Computed values

N2H4/Mo(321) adsorption system; rev-vdW-DF2 (remark: this method missed its lab check on binding energies); harmonic free energy of adsorption at 10 Pa and 200 °C -0.61 eV; harmonic free energy of adsorption at 10 Pa and 300 °C -0.36 eV; harmonic free energy of adsorption at 10 Pa and 400 °C -0.11 eV
Br2 adsorbed on the Si-terminated (112) surface of tetragonal MoSi2; optB88-vdW//rev-vdW-DF2 (remark: the same calculation in rev-vdW-DF2 missed its lab check on binding energies); harmonic free energy of adsorption at 10 Pa and 200 °C -0.37 eV; harmonic free energy of adsorption at 10 Pa and 300 °C -0.15 eV; harmonic free energy of adsorption at 10 Pa and 400 °C 0.07 eV
BH2Cl/Rh(211) adsorption system; r2SCAN+rVV10//rev-vdW-DF2 (remark: the same calculation in rev-vdW-DF2 missed its lab check on binding energies; the slab's lower magnetic state isn't used); harmonic free energy of adsorption at 10 Pa and 200 °C -1.71 eV; harmonic free energy of adsorption at 10 Pa and 300 °C -1.45 eV; harmonic free energy of adsorption at 10 Pa and 400 °C -1.19 eV
CH3OH on N/Ti-terminated TiN(100); r2SCAN+rVV10//rev-vdW-DF2 (remark: the same calculation in rev-vdW-DF2 missed its lab check on binding energies); harmonic free energy of adsorption at 10 Pa and 200 °C 0.37 eV; harmonic free energy of adsorption at 10 Pa and 300 °C 0.60 eV; harmonic free energy of adsorption at 10 Pa and 400 °C 0.84 eV
CO/Ru(10-11) adsorption system; optB88-vdW//rev-vdW-DF2 (remark: the same calculation in rev-vdW-DF2 missed its lab check on binding energies); harmonic free energy of adsorption at 10 Pa and 200 °C -0.91 eV; harmonic free energy of adsorption at 10 Pa and 300 °C -0.68 eV; harmonic free energy of adsorption at 10 Pa and 400 °C -0.45 eV
NH3 adsorbed on Ir(211); RPBE//rev-vdW-DF2 (remark: the same calculation in rev-vdW-DF2 missed its lab check on binding energies); harmonic free energy of adsorption at 10 Pa and 200 °C 0.20 eV; harmonic free energy of adsorption at 10 Pa and 300 °C 0.42 eV; harmonic free energy of adsorption at 10 Pa and 400 °C 0.64 eV
SiF3CH3 adspecies on the Si termination of C54 TiSi2(111); optB88-vdW//rev-vdW-DF2 (remark: the same calculation in rev-vdW-DF2 missed its lab check on binding energies); harmonic free energy of adsorption at 10 Pa and 200 °C 0.78 eV; harmonic free energy of adsorption at 10 Pa and 300 °C 1.00 eV; harmonic free energy of adsorption at 10 Pa and 400 °C 1.22 eV
SiCl3I/NbSi2(10-12) (Si-terminated); rev-vdW-DF2 (remark: this method missed its lab check on binding energies); harmonic free energy of adsorption at 10 Pa and 200 °C 0.70 eV; harmonic free energy of adsorption at 10 Pa and 300 °C 0.95 eV; harmonic free energy of adsorption at 10 Pa and 400 °C 1.20 eV
cyclo[CH2CH2CH2CH2CH2CH2] adsorbed on Al-terminated γ-TiAl(110); optB88-vdW//rev-vdW-DF2 (remark: the same calculation in rev-vdW-DF2 missed its lab check on binding energies); harmonic free energy of adsorption at 10 Pa and 200 °C 0.60 eV; harmonic free energy of adsorption at 10 Pa and 300 °C 0.82 eV; harmonic free energy of adsorption at 10 Pa and 400 °C 1.03 eV
AlCl/Cu(111) adsorption system; r2SCAN+rVV10//rev-vdW-DF2 (remark: the same calculation in rev-vdW-DF2 missed its lab check on binding energies); harmonic free energy of adsorption at 10 Pa and 200 °C -1.49 eV; harmonic free energy of adsorption at 10 Pa and 300 °C -1.26 eV; harmonic free energy of adsorption at 10 Pa and 400 °C -1.03 eV
AlH3(N(CH3)3) adsorbed on Al/Rh-terminated RhAl(110); RPBE//rev-vdW-DF2 (remark: the same calculation in rev-vdW-DF2 missed its lab check on binding energies); harmonic free energy of adsorption at 10 Pa and 200 °C -0.93 eV; harmonic free energy of adsorption at 10 Pa and 300 °C -0.67 eV; harmonic free energy of adsorption at 10 Pa and 400 °C -0.41 eV
Al(CH3)BrCl adsorbed on Al-terminated Al3Ti(110); RPBE//rev-vdW-DF2 (remark: the same calculation in rev-vdW-DF2 missed its lab check on binding energies); harmonic free energy of adsorption at 10 Pa and 200 °C 0.37 eV; harmonic free energy of adsorption at 10 Pa and 300 °C 0.63 eV; harmonic free energy of adsorption at 10 Pa and 400 °C 0.90 eV